Computed values

According to rev-vdW-DF2, cyclo[CH2CH2CH2CH2CH] adsorbed on Ru/Si-terminated CsCl-type RuSi(110) has a q_Bader(ads) of -0.59 e, a ΔΦ upon adsorption (1 adsorbate per 0.97 nm²) of -0.59 eV and a harmonic ν_max of the adsorbate of 2991 cm-1. At the B2GP-PLYP-D3(BJ)//ωB97X-D3(BJ) level, the gas-phase dissociative ionization e⁻ + TiH3 → TiH2⁺ (rearranged) + H + 2 e⁻ (remark: not checked against measurements) shows a thermochemical threshold E_th(0 K) of 9.28 eV. At the r2SCAN+rVV10 level, the reaction Si-N + H2 → Si-H + H-N of one molecule with one Si-N bond in glassy Si2N2O (at one 1.69 Å bond picked as typical, with the attacked Si bonded to 1 O and 3 N, and the leaving N to 3 Si at angles of 90° and 156° to the bond, with the molecule beside it, before it reacts) (remark: a learned potential made the glass) shows a Si–N distance (attacked atom to leaving atom) of 1.69 angstrom, a distance of the molecule's attacking hydrogen atom from the attacked silicon atom of 3.14 angstrom, a distance between the molecule's attacking and transferred hydrogen atoms of 0.74 angstrom and an internuclear distance r from the migrating H to the leaving-group N of 2.67 angstrom. At the LAK on r2SCAN geometries level, a Zn atom (bonded to 5 O; to 4 O without the defect; 3.62 Å from the defect) at an O vacancy holding one H (charge +1; as H on metal; the missing O was bonded to 4 Zn; nearest metals Zn at 2.0 Å, Zn at 2.1 Å, Zn at 2.2 Å, Zn at 2.6 Å and Zn at 3.6 Å) in amorphous InZnO_x (In/Zn = 1/5) (remark: such values missed their lab check; a learned potential made the glass; includes a lasting rearrangement of the glass) shows a ⁶⁷Zn NQCC (C_Q) of -14.7 MHz.